Computed values

| formula | case | functional | remark | core-level C 1s binding energy (from the vacuum level of the adsorbate-free surface, calibrated to one measured line) [eV] |
|---|---|---|---|---|
| α-cristobalite SiO2(101) surface with 4.9 single silanol groups per nm² | C atom (in C5H14InO; bonded to 3 H and C; one of 2 alike) of reacted InMe2(OiPr) (turned into C5H14InO (with H from the slab, on O)), surface concentration Γ = 0.61 nm⁻² | PBEsol ΔSCF on r²SCAN+rVV10 geometries | its lab check passed, but had no case like this; other products may be lower | 290.65 |